DFT results

formula; space group; case; functional; result; lab value
CaSc2NbO6; R32; -; DFT-r2SCAN; density of states within about 0.2 eV of the Fermi energy 0.347 states/eV per atom; -
Ag1 Al4 Ni3; Cmmm; (001) in-plane biaxial strain of +0.75%; DFT-PBE; density of states within about 0.2 eV of the Fermi energy 0.324 states/eV per atom; -
Hf2 N4 Si1; I-42d; (001) in-plane biaxial strain of -1.2%; DFT-PBE; average electron effective mass 0.53 m_0; -
aluminum arsenide; -; -; DFT-r2SCAN; "density 3.698 g/cc; mean NN distance 2.459 angstrom; lattice constant a 5.678 angstrom; minimum nearest-neighbour distance for Al 2.459 angstrom"; density 3.79 g/cm³ (298 K), a = 5.631 Å (cubic)